Formula	Symmetry	System	Theory	Remark	Result
Y4Al5Zn intermetallic	Amm2	-	r2SCAN	-	D(E) averaged from about 0.2 eV below to about 0.2 eV above EF 0.719 states/eV per atom
HfZrSnS6	R-3	-	rev-vdW-DF2	-	E_f -1.3 eV per atom
MnP-type NiSi	-	-	r²SCAN+rVV10	-	D(E) averaged from about 0.2 eV below to about 0.2 eV above EF 0.264 states/eV per atom
Ba4Ir2AuZn intermetallic	P-6m2	-	PBEsol	-	D(E) averaged from about 0.2 eV below to about 0.2 eV above EF 0.772 states/eV per atom
magnesium manganese tungsten oxide Mg2MnWO6	P2_1/c	AFM, alternating (001) planes	PBEsol+SOC	-	highest spin moment of any atom 4.271 μ_B; largest magnitude of the atomic orbital moment μL 0.017 μ_B
hafnium zirconium vanadium telluride HfZrVTe6	R3	-	HSE06+D3(BJ)	-	magnetization M 0.2 Bohr magnetons per atom
As4Te3	R-3m	-	HSE06+D3(BJ)	doubtful: it includes the strain energy of another functional's geometry	E_f 0.1 eV per atom
Co4Rh intermetallic	I4/m	pressure: 16 GPa	r2SCAN	doubtful	V/N 11 A^3/atom
C10H2F4O2Te	P-1	-	rVV10	-	V/N 12 A^3/atom
Fe2PtNiN	P4/mmm	-	PBEsol	-	magnetization M 1.2 Bohr magnetons per atom
ordered Sn0.1Ge0.3Si0.6	Imm2	-	optPBE-vdW	-	V/N 23 A^3/atom
Ni3Sn-type Mn3Sn	-	-	BEEF-vdW	-	magnetization M 2.3 Bohr magnetons per atom